formula, symmetry, functional, result
La4Ag5Au, Amm2, DFT-HSE06, calculated band gap 0.00 eV
PbH4O2Br2, C2/m, SG4, lowest ω_opt(Γ) (< 0 if imaginary) 11.03 cm⁻¹